Q: What does r²SCAN give for Ba2AgCuTe2F2 (No. 115) (remark: has imaginary modes)?
A: The frequency of the most unstable phonon mode is -20 cm-1, the highest phonon frequency ω$_{max}$ is 319 cm-1 and the maximum ω$_{LO}$(Γ) is 319 cm-1.

Task: estimate the r²SCAN result for germanium dioxide (No. 122).
Answer: centroid of the Ge-projected phonon DOS 301 cm-1 and centroid of the O-projected phonon DOS 493 cm-1